Calculated properties

r2SCAN+rVV10 gives the band of the symmetric Mo-Cl stretch of Cl bonded to Mo (one mode per cell) at the reacting site before the step O-MoCl4* + BEt3 → O-MoEtCl3* + BEt2Cl (earlier: MoCl5 binds at O-H and loses Cl as HCl) on α-cristobalite SiO2(101) surface with 4.9 single silanol groups per nm² (cell area 1.6 nm²) an average interatomic distance in the bonds that stretch of 2.256 Å and a k_∥ (Cartesian, interatomic, along the bond) of 13.9 eV/Å².
PBE0-D3(BJ)/SMD//B3LYP-D4 gives cleavage of the Si-O bond in Si(C6H5)(OH)2-OSiH3 by aqueous HF2⁻, a cluster model for low-k dielectrics and silane monolayers (3 extra explicit H2O, [etchant] = 1 M, associative alternative to the lowest pathway found) (remark: this method missed its lab check) a Gibbs free energy of activation ΔG‡ at 25 °C for the greatest climb from the reactants or any previously reached minimum of 54.2 kJ mol⁻¹.
harmonic transition-state theory on rev-vdW-DF2 gives the reaction Al(iPr-amd)(C2H5)2* → Al(C2H5)2* + iPr-amd* on Al/Cu-terminated θ-CuAl2(101) (iPr-amd: N,N'-diisopropylacetamidinate) (remark: this method missed its lab check on barriers) a log₁₀ of the forward rate constant k_f (s⁻¹) at 200 °C of 11.7, a log₁₀ of the forward rate constant k_f (s⁻¹) at 300 °C of 12.0, a log₁₀ of the forward rate constant k_f (s⁻¹) at 400 °C of 12.1, a lg(k_rev/s⁻¹) at 300 °C, site-normalised, unit coverages of 9.0 and a base-10 logarithm of the reactive sticking coefficient at 300 °C of -0.2.
r2SCAN+rVV10//rev-vdW-DF2 predicts that cyclo-CH2CH2CH2CHCH adsorbed on Ir(100) (remark: the same calculation in rev-vdW-DF2 missed its lab check) has an E_ad (negative = bound) of -2.15 eV and a formation energy w.r.t. CH4(g) + H2(g) of 3.27 eV.
HSE06 on r2SCAN geometries predicts that a Zn atom (bonded to 4 O; 3.02 Å from the defect) at interstitial H (charge +1; as a hydroxyl; nearest metals Zn at 2.2 Å, Ga at 2.5 Å, Zn at 2.5 Å, Zn at 2.9 Å and Ga at 3.0 Å) in amorphous Ga-Zn-O with Ga:Zn = 1:2 (remark: such values missed their lab check; a learned potential made the glass) has a nuclear quadrupole coupling constant C_Q of ⁶⁷Zn of -19.9 MHz.
r2SCAN+rVV10 gives the band of the up-and-down vibration of H bonded to three Mo (mixed with the in-plane vibration of H bonded to three Mo; one mode per cell) at the reacting site after the step SiHMe3 → SiMe3* + H* on pristine Mo(110) (cell area 1.1 nm²) (remark: such values missed their lab check in r2SCAN+rVV10; the product may have lower forms) a band position (harmonic approximation) of 1266 1/cm and a harmonic wavenumber ν̃ of the deuterated analogue (D instead of H) of 896 1/cm.
r2SCAN+rVV10 predicts that HfS2 (P-3m1) with Br on 2.08% of the S sites (6.2×10²⁰ cm⁻³) (bulk layered crystal, periodic array of neutral dopants, at the undoped r2SCAN+rVV10 lattice, site symmetry 3m) (remark: not checked against measurements) has a mean Br nearest-neighbour bond length of 2.804 Å, a distance of Br from the ideal lattice position of 0.17 Å and an average first-nearest-neighbor (1NN) distance at the host site prior to substitution of 2.539 Å.
B3LYP-D4/C-PCM predicts that TS2 for cleavage of the Si–N bond of SiF3–N(SiH3)2 (silicon nitride cluster model) by aqueous HF (2 further explicit waters, etchant at 1 mol/L, associative path; at this point: 2 H transfers) has a Si-N bond distance (bond to the leaving group) of 1.805 Å and an imaginary frequency (absolute value) of 1026 1/cm.
HSE06 predicts that C on O's site in monoclinic ZrO2 [P21/c] (on the O site with 3 Zr neighbours at a mean 2.09 Å, net spin 2 μB at charge +2 and 1 μB at charge +1, in a metastable form at charge +1) (remark: one charge is never the lowest (negative U); the spin is unsure; such values missed their lab check) has an emission FWHM at 0 K for electron capture in charge state +2 of 0.53 eV.
PBEsol ΔSCF on r2SCAN+rVV10 geometries gives an O atom (in C5MoO5; bonded to C, and to 3 Ta of the surface; one of 3 alike) of the adsorbed product of the step Mo(CO)6 → Mo(CO)5* + CO* on bare Ta(110) surface (adsorbed at a surface density of 0.81 × 10¹⁴ per cm²) (remark: not checked against measurements; the product may have lower forms) an O 1s XPS chemical shift (work function of the adsorbate-free surface added) from O bound to C in gas-phase molybdenum hexacarbonyl of -2.61 eV.
PW6B95-D3(BJ)//ωB97X-D3(BJ) gives the addition RuO4(g) + HF(g) → RuO3(OH)F(g) (remark: not checked against measurements; a species has a lower, rearranged form) an enthalpy change from reactants to products at 298 K of 86.5 kJ mol⁻¹.
r²SCAN predicts that an O atom (bonded to 1 In, 1 Ga and 1 Zn; 3.39 Å from the defect) at an O vacancy (charge 0; the missing O was bonded to 2 Ga and 1 Zn; nearest metals Ga at 1.5 Å, Zn at 1.8 Å, In at 2.5 Å, Ga at 3.0 Å and Zn at 3.2 Å) in amorphous mixed oxide of indium, gallium and zinc in the atomic proportions 2:3:1 (remark: such values missed their lab check; a learned potential made the glass) has an oxygen-17 quadrupolar coupling C_Q of 1.77 MHz and an electric field gradient asymmetry parameter of 0.28.